Simulation summary

With PBEsol (partly with r2SCAN force constants) + T-matrix and Boltzmann transport, we obtain for a sodium substitutional on boron (Na_{B}) in cubic BAs (charge state -2, Na relaxed off-center, resembling an interstitial–vacancy pair, free-carrier scattering neglected) (remark: the same calculation in r2SCAN missed its lab check on dopants that give free carriers; from a small supercell, whose images affect the defect strongly; rough, as a distortion around the defect is nearly unstable) a threshold defect concentration (lowering the lattice thermal conductivity at 300 K by 10%) of 3.2e+17 cm⁻³ and a threshold defect concentration (lowering the lattice thermal conductivity at 300 K by 50%) of 3.3e+18 cm⁻³.
With r2SCAN+rVV10, we obtain for the band of the bend of OH bonded to Si (mixed with the Si-O stretch of OH bonded to Si; the lower in wavenumber of 2 such; one mode per cell) at the reacting site before the step O-SiHCl2* + H2O → O-SiHCl(OH)* + HCl (earlier: SiHCl3 binds at O-H and loses Cl as HCl) on amorphous SiO2 surface model (OH coverage = 4.1 nm⁻²) (lateral cell size 1.5 nm²) (remark: one small patch, and a learned potential made the glass) a share of the named motion in the band of 44 %.
Calculations on a palladium substitutional on aluminum (Pd_{Al}) in α-Al2O3 in R-3c (charge -1, spin 1, about C3 symmetry, nucleus: Pd with 6 O at 2.07 to 2.18 Å, part of the defect and with the most spin) with r2SCAN on HSE06 geometries (remark: transition-metal guests' couplings missed their lab check; the orbital term is left out, and may be large) yield an axial ¹⁰⁵Pd hyperfine coupling b (A∥ = a + 2b) of 2.11 MHz.
With ωB97M-V//ωB97X-D3(BJ), we obtain for the gas-phase reaction Ru(acac)2(CO) + C6H5OH → RuH(OC6H5)(acac)2(CO) (second reactant: a molecular model of a phenolic hydroxyl; surface modeled: an oxidised carbon mask, or a resist; acac: acetylacetonate) (remark: not checked against measurements; the saddle lies below the product) an activation enthalpy at 298 K (from separated reactants, singlet path) of 116.8 kJ/mol.
With r²SCAN, we obtain for Mg on In's site next to a vacancy of In in bixbyite In2O3 in Ia-3 (on the In site with 6 O neighbours at a mean 2.18 Å and the In site with 6 O neighbours at a mean 2.19 Å, net spin 2 μB at charge 0 and 1 μB at charge -1) (remark: from an extrapolated curve; such values missed their lab check) a relaxation energy (charge -1, from the geometry of charge 0) of 1.56 eV and a Huang Rhys factor (charge -1, from the geometry of charge 0) of 48.
With r²SCAN, we obtain for an In atom (bonded to 5 O; 3.94 Å from the defect) at an O vacancy (charge +2; the missing O was bonded to 1 In, 1 Ga and 2 Zn; nearest metals Ga at 2.0 Å, Zn at 2.1 Å, Zn at 2.5 Å, In at 2.7 Å and Ga at 3.5 Å) in a-InGaZnO (In:Ga:Zn = 1:3:2) (remark: not checked against measurements; a learned potential made the glass; includes a lasting rearrangement of the glass; without the cell's charged background, about 0.2 eV higher per unit of positive charge; with the core hole its sign may differ) an initial-state In 1s binding-energy shift (relative to its element's mean in the defect-free film) of 0.08 eV and an initial-state In 1s binding-energy shift (relative to the same atom without the defect) of 0.00 eV.
With B3LYP-D4/C-PCM, we obtain for the first transition state in the aqueous oxidation of the Si-Si bond of SiH(OH)2-SiH3 (a cluster model of silicon) by H2O2 with NH3 (3 further explicit waters, etchant at 1 mol/L, its parts already together, multistep oxidation; at this point: Si-O forms) a Si-Si distance (bond to the leaving group) of 2.341 Å, a magnitude of the imaginary frequency of 48 cm-1, a Si-O distance (forming bond) of 2.409 Å and an angle between the forming bond and the bond to the leaving group of 75 degrees.
With optB88-vdW//rev-vdW-DF2, we obtain for cleavage of SiHCl3* into SiCl3* + H* on a NiSi2(111) slab terminated by Si and pre-covered by 7.8 CO per nm² (simulation cell of 1.15 nm² in the surface plane) (remark: the same calculation in rev-vdW-DF2 missed its lab check on clean surfaces' barriers; the surface itself rearranges; the layer rearranges into a lower form than its reference; the layer has a lower arrangement that the search missed; counts from the reactant's rearranged layer; the top may be too high, as its layer is in a higher form than the reactant's; the layer is metastable; only an estimate, as no saddle converged) an activation barrier from the adsorbed reactant of 2.17 eV.
Calculations on the ligand transfer F* + SOCl2 → Cl* + SOFCl, which hands Cl to a top La atom (originally bonded to 9 F) on (0001) LaF3 (lateral cell area of 1.33 nm²) with r2SCAN+rVV10 yield a zero-point correction to the activation barrier (from the adsorbed state) of -0.02 eV, a zero-point correction to the transition-state energy (relative to the separated reactants) of 0.01 eV, a zero-point correction to the adsorption energy before reaction of 0.03 eV and a zero-point correction to the reaction energy (from the separated reactants to the separated products) of 0.02 eV.
Calculations on an In atom (bonded to 6 O; 3.78 Å from the defect) at an O vacancy (charge +2; the missing O was bonded to 1 In and 3 Zn; nearest metals Zn at 2.2 Å, Zn at 2.4 Å, Zn at 2.4 Å, In at 2.6 Å and Zn at 3.1 Å) in amorphous In-Zn oxide (In:Zn = 1:3) with r²SCAN (remark: such values missed their lab check, which had only other elements; a learned potential made the glass) yield a quadrupole coupling C_Q of ¹¹⁵In of 208 MHz and a field-gradient asymmetry η of 0.43.
Calculations on CHCHCH* → C2H2* + CH* on the Si/Ti-terminated C54-TiSi2(131) surface, indexed with a < b < c with harmonic transition-state theory on r2SCAN+rVV10//rev-vdW-DF2 (remark: the same calculation in rev-vdW-DF2 missed its lab check on barriers; a much lower path may exist) yield a log10 of the forward rate constant in s⁻¹ (200 °C) of 0.0, a log10 of the forward rate constant in s⁻¹ (300 °C) of 2.3, a log10 of the forward rate constant in s⁻¹ (400 °C) of 4.0 and a log10 of the backward rate constant in s⁻¹ (300 °C, per site at unit coverages) of 0.4.
With r2SCAN on HSE06 geometries, we obtain for an yttrium substitutional on aluminum neighboring a scandium substitutional on aluminum (Y_{Al}–Sc_{Al}) in 2H-AlN (charge -1, spin 1/2, about C1 symmetry, nucleus: N with 4 Al at 1.87 to 1.93 Å, 3.62 Å from the atom with the most spin) a net spin on the atom (in its Voronoi cell) of 0.037 electrons.
With CCSD(T) with measured sublimation enthalpies, we obtain for the reaction NiCp2(g) + 10 H2O2(g) → Ni(s) + 10 CO2(g) + 15 H2(g) a reaction enthalpy at 298 K of -29.37 eV.
With r²SCAN, we obtain for B trapped at a vacancy of W in WC in P-6m2 (B next to 2 C) (remark: rough, from a coarse k-mesh) a relaxation volume of 0.4 Å³.
With HSE, we obtain for C on Ga's site with added H near the interface of Al2O3 on GaN(0001) (Al2O3/GaN interface 1, gallium-polar (0001) orientation of the GaN, 5.9 Å into the GaN) (remark: one site in one model; the passivant doesn't stay bonded at the defect; not checked against measurements) a binding energy (positive if bound) relative to a free H atom (charge +2 before and after) of 4.45 eV, a binding energy (positive if bound) relative to a free H atom (charge +1 before and after) of 2.40 eV, a binding energy (positive if bound) relative to a free H atom (Fermi level at the VBM of GaN) of 4.45 eV and a binding energy (positive if bound) relative to a free H atom (Fermi level at mid-gap of GaN) of 3.03 eV.
Calculations on P on Ge's site next to interstitial O in zinc-blende SiGe in F-43m (an ordered alloy, charge 0, spin 1/2, about Cs symmetry, nucleus: O with 1 P at 1.59 Å and 1 Si at 1.64 Å, part of the defect, 1.59 Å from the atom with the most spin) with r2SCAN on HSE06 geometries (remark: this charge is never the stable one; probably depends on the cell's size; sensitive to the k-mesh) yield a quadrupole coupling eQVzz/h of ¹⁷O of -7.75 MHz and a net spin on the atom (in its Voronoi cell) of 0.026 electrons.
With HSE06 ΔSCF, we obtain for an O atom (bonded to 4 Hf at 2.12 to 2.31 Å; 2.5 Å from the defect's centre; 5.2 Å into the monoclinic HfO2 from the interface) at an O vacancy (charge 0; 5.9 Å into the monoclinic HfO2 from the interface) in a stack of monoclinic-phase (001) HfO2 on top of a-SiO2 (remark: atoms' shifts narrowly missed their lab check; one small model of the interface) a core-level O 1s binding-energy shift (relative to the same atom without the defect) of 0.07 eV.
Calculations on O-deficient site (V_O) with added S close to the a-La2O3/a-SiO2 interface (within non-crystalline La2O3, 0.5 Å from interface no. 1) with HISS (remark: one site in one model; not checked against measurements) yield a binding energy (positive if bound) relative to a free S atom (charge +1 before and after) of 3.88 eV, a binding energy (positive if bound) relative to a free S atom (charge 0 before and after) of 5.20 eV and a binding energy (positive if bound) relative to a free S atom (Fermi level at mid-gap of amorphous La2O3) of 5.20 eV.
With harmonic transition-state theory on r2SCAN+rVV10//rev-vdW-DF2, we obtain for the reaction Ni(tmeda)Cl2* → Ni(CH3N(CH2)CH2CH2N(CH3)CH3)Cl2* + H* on Ni/Si-terminated NiSi(111) precovered with 3.9 I per nm² (1.54 nm² cell, tmeda: tetramethylethylenediamine) (remark: the same calculation in rev-vdW-DF2 missed its lab check on clean surfaces' barriers; the barrier may be too high, as the path starts above the reactants' lowest state; the barrier may be too low, as DFT didn't follow the whole path; may be too fast, as any rise to the separated fragments isn't counted; may be bound too weakly, as this method favours another spin) a log10 of the forward rate constant in s⁻¹ (200 °C) of -7.3, a log10 of the forward rate constant in s⁻¹ (300 °C) of -3.7 and a log10 of the forward rate constant in s⁻¹ (400 °C) of -1.1.
With r²SCAN, we obtain for a titanium substitutional on aluminum (Ti_{Al}) in cubic aluminum antimonide AlSb in F-43m (net charge: -1, number of unpaired electrons: 2) a distance from Ti to Sb (the 4 nearest Sb) of 2.75 Å and a stretching force constant between Ti and Sb (the 4 nearest Sb) of 5.3 eV/Å².
With r²SCAN, we obtain for an O atom (bonded to 3 Ga; 3.99 Å from the defect) at an O vacancy (charge 0; the missing O was bonded to 3 Ga; nearest metals Ga at 1.4 Å, Ga at 1.7 Å, Ga at 2.3 Å, Ga at 3.0 Å and Ga at 3.6 Å) in Ga2O3 with an amorphous structure (remark: not checked against measurements; a learned potential made the glass; with the core hole its sign may differ) an initial-state O 1s binding-energy shift (relative to its element's mean in the defect-free film) of -0.24 eV and an initial-state O 1s binding-energy shift (relative to the same atom without the defect) of -0.08 eV.
Calculations on a platinum substitutional on magnesium (Pt_{Mg}) in cubic magnesium oxide MgO in Fm-3m (μ_tot(q = -1) = 1 μB, μ_tot(q = -2) = 0 μB) with HSE06 + one-dimensional multiphonon theory (remark: the carrier changes its orbital on the way; one vibration describes it poorly; such values missed their lab check badly, and real capture can be far faster) yield a direct multiphonon capture cross-section at 300 K (electron capture at charge -1) of 4.7e-24 cm², a direct multiphonon capture cross-section at 450 K (electron capture at charge -1) of 3.9e-22 cm², a direct multiphonon capture coefficient at 300 K (electron capture at charge -1) of 9.2e-17 cm³/s and an activation energy of the capture cross-section near 300 K (electron capture at charge -1) of 0.33 eV.
Calculations on an O vacancy with added F near the interface of SiO2 on the (11-20) face of 4H-SiC (within non-crystalline SiO2, 0.6 Å from interface no. 1) with TASK (remark: one site in one model; the same calculation in HSE06 missed its lab check) yield a transition level above valence band of 4H-SiC (+1/-1) of 2.10 eV.
With optB88-vdW//rev-vdW-DF2, we obtain for H2* → 2 H* on Si-terminated Mo3Si(110) with 8.9 Cl atoms per nm² preadsorbed (simulation cell of 1.35 nm² in the surface plane) (remark: the same calculation in rev-vdW-DF2 missed its lab check on clean surfaces' barriers; the saddle has no imaginary mode on a rigid slab; the saddle is mainly another motion than the bond's breaking; it binds differently on the clean surface) an energy of the transition state less that on the clean surface, both relative to the gas of 0.60 eV.
Calculations on an extra Ta atom in amorphous InGaZnO4 (charge +5, mean over cells) with DD-PBE0 on r2SCAN geometries (remark: not checked against measurements; a learned potential made the glass; a saddle is unconfirmed; a lower path may be missing) yield a barrier to migrate 10 Å from its lowest site of 5.98 eV.
With rev-vdW-DF2, we obtain for an ordered monolayer of the amine C6H7N (R-NH2 → RNH2*, R = phenyl) on adsorbate-free Re(0001) surface (surface density 3.81 molecules per nm², 2 in each cell) (remark: not checked against measurements) a work function of the uncoated surface of 5.30 eV.
With RPBE, we obtain for grain boundary diffusion of Ag along the Σ5 (310)[001] symmetric tilt grain boundary in fcc Rh (remark: the same calculation in r2SCAN missed its lab check) a migration barrier of the pair of substitutional Ag and a vacancy on Rh sites (along [001]) of 1.29 eV and a migration barrier of the pair of substitutional Ag and a vacancy on Rh sites (along [1-30]) of 1.34 eV.
With LC-ωPBE-D3(BJ)/SMD//B3LYP-D4, we obtain for the reaction in water of the OH⁻ anion with the silicon nitride model compound Si(NH2)2F-NHSiH3 to break the Si–N bond (6 additional explicit water molecules, 1 M etchant, associative mechanism) (remark: this method missed its lab check; ωB97M-V's Si-N barriers are far below those from measured etch rates) a Gibbs energy barrier at 25 °C (largest rise from the reactants or any minimum reached first) of 51.3 kJ/mol and a log10 of the Eyring rate per bond in s⁻¹ (25 °C, 1 mol/L of etchant) of 3.8.
With r²SCAN, we obtain for an O atom (bonded to 1 In and 2 Ga; 3.34 Å from the defect) at an O vacancy (charge +2; the missing O was bonded to 1 In, 1 Ga and 1 Zn; nearest metals Zn at 2.5 Å, In at 2.8 Å, Ga at 2.9 Å, Ga at 3.2 Å and Zn at 3.3 Å) in a-InGaZnO (In:Ga:Zn = 1:2:1) (remark: such values missed their lab check; a learned potential made the glass) a quadrupole coupling C_Q of ¹⁷O of 5.30 MHz and a field-gradient asymmetry η of 0.81.
Calculations on a regular Si-O bond near the interface of HfO2/nitrided SiO2 on Si(001) (1.4 Å into the amorphous SiO2 from interface 2, the first interface of SiO2 with HfO2, total charge 0, reaction: Si-O + H2O → Si-OH + H-O) with r²SCAN (remark: one path at one site in one model; the reactants have a lower arrangement; not checked against measurements) yield a forward barrier of 1.04 eV and a reaction energy (final less initial state) of 0.63 eV.
Calculations on one N atom on free-standing graphene with a divacancy whose 4 rim atoms are replaced by O with r2SCAN+rVV10 (remark: not checked against measurements; roughly relaxed, and needn't be a minimum or a saddle) yield an energy relative to the free atom (held at the neck of the widest channel) of 3.89 eV.
Calculations on the reaction CH3N* → CH2N* + H* on Al-terminated NiAl(100) with harmonic transition-state theory on optB88-vdW//rev-vdW-DF2 (remark: the same calculation in rev-vdW-DF2 missed its lab check on barriers) yield a log10 of the forward rate constant in s⁻¹ (200 °C) of 9.7, a log10 of the forward rate constant in s⁻¹ (300 °C) of 10.2, a log10 of the forward rate constant in s⁻¹ (400 °C) of 10.6 and a log10 of the backward rate constant in s⁻¹ (300 °C, per site at unit coverages) of 8.6.